First-principles data

Q: What does r2SCAN+rVV10 give for Cl6InV2 in P2/m?
A: The magnetic moment is 0.00 μB per atom.

Q: What does r²SCAN give for the (221) surface of Li4TiO4 in Cmcm?
A: The surface energy is 0.77 J/m².

Task: estimate the r2SCAN+rVV10 result for Ca4Li10NaNbS20Si4 in C2.
Answer: shear modulus 20 GPa and Young's modulus 53 GPa

Q: What does r²SCAN give for LaMgAl3C2N2 in C2/m?
A: The density is 4.33 g/cm³, the energy above competing phases is 65 meV/atom and the cohesive energy is 5.40 eV/atom.

Task: estimate the r2SCAN+rVV10 result for Ba2I2Pd in P-3m1.
Answer: bulk modulus 15 GPa

Q: What does r²SCAN give for Cu2Ru4Ta3 in I4/mmm?
A: The volume is 14.7 Å³ per atom.

Task: estimate the r²SCAN result for the (001) surface of RhPt5Cu2Al2 in Amm2.
Answer: surface energy 1.78 J/m²

Q: What does r²SCAN give for BaTi2AlO in P4/nmm?
A: The density is 4.96 g/cm³, the energy above competing phases is 355 meV/atom, the cohesive energy is 4.57 eV/atom and the states at Fermi level is 0.55 per eV per atom.

Q: What does r2SCAN+rVV10 give for SrZnSn2O6 in P42/nmc?
A: The density is 6.71 g/cm³, the energy above competing phases is 36 meV/atom and the cohesive energy is 4.90 eV/atom.

Q: What does r²SCAN give for In4Ga5P9 in I-4m2?
A: The formation energy is -0.43 eV per atom.

Task: estimate the r²SCAN result for a neutral tantalum vacancy defect in Mn2N3Ta in Cmc2_1.
Answer: change of the net moment by a vacancy 1 μB

Task: estimate the r²SCAN result for the (110) surface of Mo2GeB2 in P4/mbm.
Answer: work function 4.32 eV

Q: What does r²SCAN give for Ag2S4Sr3 in R-3m?
A: The electronic permittivity by r2SCAN is 5.15.

Q: What does RPBE give for Cs2Ba25Ti2O28 in P4mm (compare: mixture)?
A: The volume in RPBE is 27.01 Å³ per atom and the formation energy in RPBE is -2.323 eV per atom.

Q: What does r2SCAN+U give for CaCo3O12V4 in P1 (remark: the magnetic order is undecided)?
A: The magnetic moment is 0.00 μB per atom.

Task: estimate the r2SCAN+rVV10 result for In2Te in P-3m1.
Answer: bulk modulus 32 GPa

Q: What does GGA-PBEsol give for Nb6O(0 1 3) in Fddd?
A: The work function is 4.20 eV.

Task: estimate the r²SCAN result for the (001) surface of K2Ti3O7 in P21/m.
Answer: ionization energy 3.81 eV

Task: estimate the r²SCAN result for Mn2CoAl in F-43m.
Answer: elongation of the equilibrium shape 1, flatness of the equilibrium shape 1, mean surface energy of the equilibrium shape 2.17 J/m², formation energy of a 5 nm particle -0.078 eV per atom and sphericity of the equilibrium shape 0.96

Task: estimate the HSE result for B4As4S7 in P-1.
Answer: calculated least direct gap 2.98 eV

Q: What does HSE give for AgO4Rb2Sb in P4/mmm?
A: The calculated band gap is 1.29 eV.

Task: estimate the r2SCAN+rVV10 result for GeHg10S8Se4Tc in P1.
Answer: formation energy -0.11 eV per atom

Q: What does r²SCAN give for Ti2TaSiB2 in Cmcm?
A: The shear modulus is 167 GPa and the Young's modulus is 399 GPa.

Task: estimate the r2SCAN+rVV10 result for Mg27S4Se6Te17 in F-43m.
Answer: volume 29.9 Å³ per atom